First-principles data

solid AlF3 (R-3c), etch reaction AlF3(s) + H2(g) → AlHF2(g) + HF(g) / HSE06-D3(BJ)//r²SCAN+rVV10 (remark: only r2SCAN+rVV10 has a lab check's verdict) / overall reaction energy per atom removed: 4.58 eV
a-Al2O3 surface, no adsorbates, reaction Al* + 3 CH3OH(g) → Al vacancy holding 3 H + Al(OCH3)3(g) at a top Al atom (originally bonded to 3 O), 1.11 nm² cell / HSE06-D3(BJ)//r²SCAN+rVV10 (remark: r2SCAN+rVV10 missed its lab check on which materials etch; one patch of a glass that a learned potential made) / overall reaction energy per atom removed: -0.99 eV
chlorinated m-HfO2(-111), Cl areal density 9.2 × 10¹⁴ cm⁻², reaction Hf* + 4 Cl* + C2H6(g) → Hf vacancy + HfCl3(C2H5)(g) + HCl(g) at a top Hf atom (originally bonded to 4 O and 3 Cl), 1.31 nm² cell / r²SCAN+rVV10 (remark: this method missed its lab check on which materials etch; includes the strain of a crowded layer; may include a rearrangement of the surface) / overall reaction energy per atom removed: 3.65 eV
NiCl2(10-14), reaction Ni* + 2 Cl* + Htfac(g) → Ni vacancy + NiCl(tfac)(g) + HCl(g) (tfac = trifluoroacetylacetonate) at a top Ni atom (originally bonded to 5 Cl), 1.44 nm² cell / ωB97M-V//r²SCAN+rVV10 (remark: r2SCAN+rVV10 missed its lab check on which materials etch) / overall reaction energy per atom removed: 3.17 eV